Computed values

reaction Rh(acac)(cod)* → Rh(cyclo[CH2CH2CHCHCH2CHCHCH])(acac)* + H* on Rh(111) precovered with 2.5 CH3 per nm², 1.57 nm² cell, acac: acetylacetonate, cod: 1,5-cyclooctadiene by RPBE//rev-vdW-DF2 (remark: the layer rearranges into a higher form than its reference, and a lower one may exist; the search may have missed a lower arrangement of the layer; the reactant is unbound in this method, so this means little) → reaction barrier measured from the adsorbed reactant 1.29 eV
reaction Ru(cyclo[C(CH2CH3)CCHCHCH])(EtCp)* → Ru(EtCp)* + cyclo[C(CH2CH3)CCHCHCH]* on Ru(10-15) by RPBE//rev-vdW-DF2 (remark: the barrier may be too low, as DFT didn't follow the whole path) → reaction barrier measured from the adsorbed reactant 1.05 eV
cyclo[CCCHCHCHCH]_ads → cyclo[CCCCHCHCH]_ads + H_ads at the molybdenum (321) surface by rev-vdW-DF2 (remark: this method missed its lab check) → reaction barrier measured from the adsorbed reactant 0.86 eV
reaction Ti(CH3CH(CH3)O)3(CH3C(CH3)O)* → Ti(CH3CH(CH3)O)3* + CH3C(CH3)O* on Al-terminated γ-TiAl(110) by rev-vdW-DF2 (remark: this method missed its lab check; the barrier may be too low, as DFT didn't follow the whole path) → reaction barrier measured from the adsorbed reactant 1.08 eV
loss of one H atom from adsorbed CHNH2 to the Ni/Si-terminated NiSi(111) surface, leaving CNH2* and H* by rev-vdW-DF2 (remark: this method missed its lab check) → reaction barrier measured from the adsorbed reactant 1.33 eV
reaction Ti(CH3NCH2)* → Ti* + CH3NCH2* on Si-terminated TiSi(210) (axes b < c < a) by rev-vdW-DF2 (remark: this method missed its lab check) → reaction barrier measured from the adsorbed reactant 1.25 eV
elementary step Co(CH2CHCH2)(CO)2* → Co(CH2CHCH2)(CO)* + CO* on CoAl(110) with mixed Al/Co termination by RPBE//rev-vdW-DF2 (remark: an earlier saddle may be higher) → reaction barrier measured from the adsorbed reactant 0.24 eV
CCHCH(O)CHC* dissociation into CCHCHO* and CHC* on Ir(111) by optB88-vdW//rev-vdW-DF2 (remark: the same calculation in rev-vdW-DF2 missed its lab check) → reaction barrier measured from the adsorbed reactant 0.84 eV
the reaction SiCl2CH3* → CH3* + SiCl2* on Si-terminated C54-TiSi2(111) by r2SCAN+rVV10//rev-vdW-DF2 (remark: the same calculation in rev-vdW-DF2 missed its lab check) → reaction barrier measured from the adsorbed reactant 0.88 eV
elementary step WCl2* + * → WCl* + Cl* on W(110) by rev-vdW-DF2 (remark: this method missed its lab check) → reaction barrier measured from the adsorbed reactant 0.74 eV
reaction Mo((CH3)3CN)2(NH2)* → Mo((CH3)3CNH)((CH3)3CN)(NH)* on Mo/N-terminated β-Mo2N(001) by rev-vdW-DF2 (remark: this method missed its lab check; the program warned about an electronic state) → reaction barrier measured from the adsorbed reactant 1.37 eV
the reaction HBr* → Br* + H* on Si-terminated hexagonal MoSi2(10-11) by RPBE//rev-vdW-DF2 → reaction barrier measured from the adsorbed reactant 0.17 eV, transition-state energy relative to the gas-phase reactant 0.21 eV
elementary step CH2CH* → CH2* + CH* on IrAl(110) with mixed Al/Ir termination by rev-vdW-DF2 (remark: this method missed its lab check) → reaction barrier measured from the adsorbed reactant 1.42 eV
elementary step Al(CH2CHCH2)(C2H5)2* → Al(C2H5)2* + CH2CHCH2* on RhAl(110) with mixed Al/Rh termination by optB88-vdW//rev-vdW-DF2 (remark: the same calculation in rev-vdW-DF2 missed its lab check) → reaction barrier measured from the adsorbed reactant 0.25 eV, transition-state energy relative to the gas-phase reactant -2.00 eV
elementary step CHOH* → CH* + OH* on Ti5Si3(0001) with mixed Si/Ti termination by RPBE//rev-vdW-DF2 (remark: its magnetic state may differ from rev-vdW-DF2's; the program warned about an electronic state) → reaction barrier measured from the adsorbed reactant 0.11 eV
the reaction HN(CH3)2* → N(CH3)2* + H* on Al-terminated Al3Ti(110) by rev-vdW-DF2 (remark: this method missed its lab check) → reaction barrier measured from the adsorbed reactant 1.17 eV, transition-state energy relative to the gas-phase reactant 0.03 eV
AlHI* → AlI* + H* on the Al-terminated θ-CuAl2(001) surface by r2SCAN+rVV10//rev-vdW-DF2 (remark: the same calculation in rev-vdW-DF2 missed its lab check) → reaction barrier measured from the adsorbed reactant 0.62 eV
elementary step CH3CH(CH3)NC(CH3)O* + * → CH3CH(CH2)NC(CH3)O* + H* on Co(0001) by RPBE//rev-vdW-DF2 → reaction barrier measured from the adsorbed reactant 0.95 eV
reaction CHNH* → CH* + NH* on Si-terminated MnP-type RhSi(011) (axes b < a < c) by optB88-vdW//rev-vdW-DF2 (remark: the same calculation in rev-vdW-DF2 missed its lab check) → reaction barrier measured from the adsorbed reactant 1.78 eV
surface step AlH2(N(CH3)3)* → AlH(N(CH3)3)* + H* on the Al-terminated RuAl(100) surface by rev-vdW-DF2 (remark: this method missed its lab check) → reaction barrier measured from the adsorbed reactant 0.95 eV
the reaction SiH3SiH* → SiH3* + SiH* on Si-terminated NiSi2(111) by optB88-vdW//rev-vdW-DF2 (remark: the same calculation in rev-vdW-DF2 missed its lab check) → reaction barrier measured from the adsorbed reactant 0.33 eV
cleavage of one Al–Cl bond of Al(acac)Cl2* to yield Al(acac)Cl* and Cl* on the Al/Sc-terminated (111) surface of Al3Sc, acac: acetylacetonate by r2SCAN+rVV10//rev-vdW-DF2 (remark: the same calculation in rev-vdW-DF2 missed its lab check) → reaction barrier measured from the adsorbed reactant 0.41 eV, transition-state energy relative to the gas-phase reactant -1.51 eV
reaction C2H4* → 2 CH2* on Si-terminated ZrSi2(021) (axes c < a < b) by r2SCAN+rVV10//rev-vdW-DF2 (remark: the same calculation in rev-vdW-DF2 missed its lab check) → reaction barrier measured from the adsorbed reactant 0.77 eV, transition-state energy relative to the gas-phase reactant -0.68 eV
the reaction Mo((CH3)3CN)* → Mo* + (CH3)3CN* on Si-terminated Mo5Si3(110) by RPBE//rev-vdW-DF2 (remark: the saddle has no imaginary mode on a rigid slab) → reaction barrier measured from the adsorbed reactant 1.57 eV